Computed values

the reaction SiH3Cl* → SiH2Cl* + H* on Mo(111) was studied in harmonic transition-state theory on RPBE//rev-vdW-DF2 (remark: it probably has a faster way to split), where its log10 of the rate constant of the forward reaction in s⁻¹ at 200 °C equals 12.8, its log10 of the rate constant of the forward reaction in s⁻¹ at 300 °C equals 12.9, its log10 of the rate constant of the forward reaction in s⁻¹ at 400 °C equals 12.9, its log₁₀(k_−1/s⁻¹), reverse step, per site with θ = 1 for each reacting adsorbate, T = 300 °C equals 0.0 and its log₁₀ of the surface reaction probability per collision from the gas phase at 300 °C equals 0.0.

AlBr₂I(ads) on Al₃Ti(110) with Al termination was studied in detailed balance with unit sticking on optB88-vdW//rev-vdW-DF2 (remark: the same calculation in rev-vdW-DF2 missed its lab check on binding energies), where its log10(k_d/s⁻¹) for desorption at 200 °C equals -5.9, its log10(k_d/s⁻¹) for desorption at 300 °C equals -1.9 and its log10(k_d/s⁻¹) for desorption at 400 °C equals 0.9.

The reaction Li* + F* + H(Me2amd)(g) → Li(Me2amd)* + HF(g) (Me2amd = N,N'-dimethylacetamidinate) at a top Li atom (originally bonded to 5 F) on LiF(100) facet (surface area of 1.18 nm² per cell) was studied in rev-vdW-DF2//r2SCAN+rVV10 (remark: not checked against measurements), where its reaction energy of ligand uptake equals 2.12 eV.

Within rev-vdW-DF2, an adlayer of BH on Pt(111) (1.29 nm² cell) (remark: the surface itself rearranges) is found to have a work function Φ at 17.1 nm⁻² of 5.09 eV and a q_Bader per adsorbate (average, 17.1 nm⁻²) of 0.36 e.

The recoil ejection of O from the surface of MgO(100) surface without adsorbates (individual trajectory of oxygen recoiling perpendicularly outward from the very top of the slab, initial kinetic energy 11.16 eV, 5 O–Mg bonds to the surface, 0 K, 1.41 nm² cell) was studied in r2SCAN molecular dynamics, where its normal component of the O kinetic energy after 49.08 fs equals 1.51 eV and its normal component of the O kinetic energy after 60.08 fs equals 1.23 eV.

a lone W adatom on an Al-doped W(110) surface (1/4 of top-layer sites substituted) was studied in PBEsol (remark: not checked against measurements; the added element's arrangement is assumed), where its lowest-barrier direction's hop activation energy equals 1.851 eV.

The initial uptake of HfI4 with no inhibitor on amorphous Si3N4 with 4.3 NH2 and 4.3 NH per nm² versus amorphous SiO2 with 4.1 OH per nm² (precursor at 10 Pa) was studied in transition-state theory on HSE06-D3(BJ)//r2SCAN+rVV10 (no better than guessing on published processes) (remark: r2SCAN+rVV10 missed its lab check on sticking probabilities; first steps on ideal surfaces, not a film's selectivity; one patch of a glass that a learned potential made; the reference surface relaxed to a lower form; the slab has a lower form; this approach missed its lab check on selectivity; uptake on Si3N4 may be too high), where its log10 of the uptake selectivity for Si₃N₄ over SiO₂ (ratio of rates) at 150 °C equals 0.0, its log10 of the uptake selectivity for Si₃N₄ over SiO₂ (ratio of rates) at 250 °C equals 0.0 and its log10 of the uptake selectivity for Si₃N₄ over SiO₂ (ratio of rates) at 350 °C equals 0.0.

Within r2SCAN+rVV10, the reaction HfCp(NMe2)3 → C11H22HfN3* + H* (by C-H scission; HfCp(NMe2)3 = (cyclopentadienyl)tris(dimethylamido)hafnium) at a full inhibitor layer of hexafluoroacetylacetone (enol) (bound by Hhfac → C5HO2F6* + ½ H2; 2.5 per nm²) on bare Ru(0001) (1.57 nm² cell) (remark: an unconfirmed saddle; the inhibitors move aside, over an unknown barrier) is found to have a transition-state C–H distance (reacting atoms) of 1.59 Å, a transition-state H–Ru distance (reacting atoms) of 1.80 Å and a transition-state C–Ru distance (reacting atoms) of 3.27 Å.

Te_P in free-standing monolayer phosphorene was studied in HSE06 (remark: such sites, shapes and spins missed their lab check), where its spin magnetic moment per supercell, charge state +1 equals 0.0 μ_B, its minimum Te–P distance for defect charge +1 equals 2.50 Å, its q_Bader(Te), charge state +1 equals 0.39 e, its spin magnetic moment per supercell, charge state 0 equals 1 μ_B, its minimum Te–P distance for defect charge 0 equals 2.49 Å and its q_Bader(Te), charge state 0 equals 0.22 e.

gaseous W(vinyl)Cl5⁺ (doublet, rearranged, cation of: pentachloro(vinyl)tungsten) was studied in ωB97X-D3(BJ), where its zero-point vibrational energy equals 1.366 eV.

Within ωB97X-D3(BJ), gaseous Hf(NEtMe)3⁺ (singlet, rearranged, cation of: tris(ethylmethylamido)hafnium) is found to have a Hirshfeld charge of the hafnium atom of 0.75 e.

Within RPBE//PBE0-D3(BJ), the gas-phase reaction CH3CH(CH3)NHCCH → CH3CHNHCCH + CH3 (remark: not checked against measurements) is found to have a ΔH_298K of reaction of 297.3 kJ mol⁻¹.

wurtzite ZnO containing 16.7 at.% magnesium relative to total cations ((0001) film, biaxial strain ε = -1%, one quasi-random cation arrangement in a Zn₄₀Mg₈O₄₈ cell) was studied in r²SCAN (remark: not checked against measurements), where its electromechanical coupling coefficient k_t² equals 7.3 %.

Within harmonic transition-state theory on optB88-vdW//rev-vdW-DF2, the fragmentation SiIN(CH₃)₂(a) → N(CH₃)₂(a) + SiI(a) on (210)-oriented TiSi with silicon termination (axis convention b < c < a) (remark: the same calculation in rev-vdW-DF2 missed its lab check on barriers) is found to have a log10 of the rate constant of the forward reaction in s⁻¹ at 200 °C of 5.0, a log10 of the rate constant of the forward reaction in s⁻¹ at 300 °C of 6.5, a log10 of the rate constant of the forward reaction in s⁻¹ at 400 °C of 7.6 and a log₁₀(k_−1/s⁻¹), reverse step, per site with θ = 1 for each reacting adsorbate, T = 300 °C of 11.4.

Within r2SCAN+rVV10, charge-compensated Cd-doped tetragonal HfO₂ (P42/nmc) with Cd on 6.25% of cation sites and vacancies on 3.12% of O sites (zero stress, one Hf₃₀Cd₂O₆₂ special quasirandom structure (SQS)) (remark: the tetragonal cell is distorted, and is tetragonal only on average) is found to have an average Z*_Born(Cd) of 2.58 e, an average Z*_Born(Hf) of 5.18 e and an average Z*_Born(O) of -2.59 e.

anatase-phase TiO₂ with 1 Pb substituted for Ti and 1 O atom removed in a cell of 16 formula units (lowest-energy config. found, stress = 0, SG Pm, ideal anatase axes a ≤ b) was studied in r2SCAN+rVV10 (remark: not checked against measurements; the cell is polar, so this may be a frozen ferroelectric's response; includes local shifts around the defects), where its P_ion (formal charges) equals 10.6 μC/cm².